Task: estimate the SOGGA11-X result for MnHgCl₂ [C2/m] ((010) biaxial strain, ε = +0.8%).
Answer: net moment 0.00 μB/atom

Task: estimate the r2SCAN+rVV10 result for CrAlS₃ [Cmc2₁] (lattice fixed to that of CrAlSe₃).
Answer: net moment 0.60 μB/atom

Q: What does r2SCAN give for TaFeCoPb [F-43m]?
A: The density is 13.89 g/cm³, the mean distance to the nearest neighbour is 2.693 Å, the lattice constant a is 6.219 Å and the mean distance from the Ta site to its 8 nearest neighbours is 2.693 Å.

Q: What does PBEsol give for Cs₂NaLiSe₂ [P-4m2]?
A: The lattice constant a is 4.813 Å, the lattice constant c is 7.924 Å, the density is 4.104 g/cm³ and the mean distance to the nearest neighbour is 3.091 Å.

Q: What does r2SCAN give for BaMgH2O2At2 [Cm]?
A: The lowest optical phonon at the zone centre (negative if imaginary) is 32.19 cm⁻¹.

Task: estimate the BEEF-vdW result for MoW3O12 [P1].
Answer: energy of formation -2.11 eV/atom

Task: estimate the PET-OMAD-S (machine-learned potential) result for Mg₂CuGaSe₄ [I-42m].
Answer: shear modulus (Hill average) 19.58 GPa, Young's modulus (Hill average) 52.48 GPa, elastic constant C11 69.89 GPa, elastic constant C12 46.09 GPa, elastic constant C13 46.67 GPa and elastic constant C33 73.52 GPa

Task: estimate the SevenNet-l3i5 (machine-learned potential) result for V₄Rh [I4/m].
Answer: lowest optical phonon at the zone centre (negative if imaginary) 91.87 cm⁻¹

Q: What does SevenNet-0 (machine-learned potential) give for ordered Ge₀.₈₇₅Sn₀.₁₂₅ [Cm]?
A: The volume is 25.3 Å³/atom.

Task: estimate the r2SCAN result for Sn₂O₃ [P2₁/c] ((001) biaxial strain, ε = -0.75%).
Answer: longest distance from Sn to its first shell of neighbours 2.225 Å and strain normal to the (001) plane 0.576 %

Q: What does RPA@r2SCAN give for Zr₃SnO₈ [I-42m]?
A: The energy of formation is -3.21 eV/atom.

Q: What does HISS+SOC give for LaNiAl4Ge2 [R-3m]?
A: The theoretical band gap is 0.00 eV.

Task: estimate the HSE06 result for Ni₂AlSi [Fm-3m] (remark: without LO-TO splitting).
Answer: top optical phonon 337 cm-1

Q: What does PBEsol give for Sc₂InAlN₄ [Pm]?
A: The shear modulus (Hill average) is 51.77 GPa, the Young's modulus (Hill average) is 138.5 GPa, the Poisson's ratio (Hill average) is 0.338, the longitudinal speed of sound in a polycrystal is 6.867 km/s and the transverse speed of sound in a polycrystal is 3.398 km/s.

Q: What does PET-OMat-S (machine-learned potential) give for VZrCN [R3m]?
A: The bulk modulus is 251 GPa.

Q: What does PBEsol give for Cs₃OI [Pm-3m] (remark: without LO-TO splitting)?
A: The top optical phonon is 71 cm-1.

Task: estimate the r2SCAN result for TiSb₂ [I4/mmm].
Answer: resistivity times mean free path, ρλ (in the basal plane) 11.56 10⁻¹⁶ Ω m² and resistivity times mean free path, ρλ (along c) 11.43 10⁻¹⁶ Ω m²

Q: What does PBEsol give for MnFe₂Ge₃ [Cmmm]?
A: The volume is 14.0 Å³/atom.

Task: estimate the PBEsol result for SnPbGe4 [Cm].
Answer: theoretical band gap 0.00 eV

Q: What does HISS give for Pr₂CuNi₃B₄ [C222]?
A: The net moment is 0.60 μB/atom.

Task: estimate the PBEsol result for HgCdSe2 [R3m] (remark: without LO-TO splitting).
Answer: top optical phonon 186 cm-1

Q: What does HSE06+D3(BJ) give for CuSnO₃ [Pmma] (remark: doubtful)?
A: The theoretical band gap is 1.58 eV.

Q: What does r2SCAN give for Hf2CoP [Amm2]?
A: The volume is 15.9 Å³/atom.

Task: estimate the GW (G0W0@HSE06) result for Ga₃BP₄ [R3m] (under uniaxial strain of +2% in the [0001] direction).
Answer: theoretical smallest direct gap 1.902 eV